With r2SCAN meta-GGA, we obtain for TiMn2O6 (titanium manganese oxide) (space group P-31m, #162) (remark: not the ground state) a direction-averaged hole mass m_h (harmonic mean) of 1.270 m_0 and a max. atomic spin moment m_s of 2.767 Bohr magnetons.
Calculations on BaTiV2O8 (barium titanium vanadium oxide) (space group P-3m1, #164) with SevenNet-0 (machine-learned potential) yield a Voigt–Reuss–Hill shear modulus of 22.71 GPa, a polycrystalline Young's modulus (Hill) of 60.62 GPa, an elastic stiffness coefficient c11 of 116.6 GPa, an elastic stiffness coefficient c12 of 67.44 GPa, an elastic stiffness coefficient c13 of 32.60 GPa and an elastic stiffness coefficient c33 of 77.87 GPa.